the (201) Co2Fe8Ga surface [C2/m] was studied in r²SCAN, where its E_vac − E_F equals 4.11 eV.
Pr2MgSi2 [P4/mbm] was studied in r²SCAN, where its r2SCAN electron-phonon resistivity at 300 K in the lowest-resistivity direction equals 45.80 uOhm cm, its r2SCAN electrical resistivity anisotropy ratio (max/min) equals 1.19, its ρ_ph(77 K) from Ziman's formula with r2SCAN equals 7.25 uOhm cm, its temperature coefficient of the phonon-limited resistivity at 300 K in r2SCAN equals 0.371 % per K, its Drude mean free time of electrons at 300 K from the r2SCAN functional equals 13.9 fs and its plasma energy ħω_p (r2SCAN) equals 2.61 eV.